Simulation summary

Task: estimate the harmonic transition-state theory on optB88-vdW//rev-vdW-DF2 result for Al(CH3)Cl2(ads) → Al(CH3)Cl(ads) + Cl(ads) on the Rh(211) surface (remark: the same calculation in rev-vdW-DF2 missed its lab check on barriers).
Answer: lg(k_fwd/s⁻¹) at 200 °C 11.8, lg(k_fwd/s⁻¹) at 300 °C 11.8, lg(k_fwd/s⁻¹) at 400 °C 11.9, log10 of the backward rate constant in site⁻¹ s⁻¹ at 300 °C and unit coverages 8.8 and log10 of the reaction probability per gas-surface collision at 300 °C 0.0

Q: What does harmonic transition-state theory on r2SCAN+rVV10//rev-vdW-DF2 give for Mo(110): N2H4* → 2 NH2* (remark: the same calculation in rev-vdW-DF2 missed its lab check on barriers)?
A: The lg(k_fwd/s⁻¹) at 200 °C is 10.0, the lg(k_fwd/s⁻¹) at 300 °C is 10.7, the lg(k_fwd/s⁻¹) at 400 °C is 11.1, the log10 of the backward rate constant in site⁻¹ s⁻¹ at 300 °C and unit coverages is -14.6 and the log10 of the reaction probability per gas-surface collision at 300 °C is 0.0.

Q: What does harmonic transition-state theory on rev-vdW-DF2 give for SiCH3(ads) + H(ads) → CH4(ads) + Si(ads) on Si-terminated NiSi2(111) (remark: this method missed its lab check on barriers)?
A: The log10 of the forward rate constant in site⁻¹ s⁻¹ at 200 °C and unit coverages is -5.2, the log10 of the forward rate constant in site⁻¹ s⁻¹ at 300 °C and unit coverages is -1.9, the log10 of the forward rate constant in site⁻¹ s⁻¹ at 400 °C and unit coverages is 0.4 and the log10 of the backward rate constant in site⁻¹ s⁻¹ at 300 °C and unit coverages is -4.7.

Q: What does harmonic transition-state theory on RPBE//rev-vdW-DF2 give for the reaction Si2H6* → 2 SiH3* on Si-terminated ZrSi2(021) (axes c < a < b) (remark: a pose with a barely broken bond is lower; DFT didn't follow the whole path; the reactant is unbound in this method, so this means little)?
A: The lg(k_fwd/s⁻¹) at 200 °C is 12.5, the lg(k_fwd/s⁻¹) at 300 °C is 12.5 and the lg(k_fwd/s⁻¹) at 400 °C is 12.5.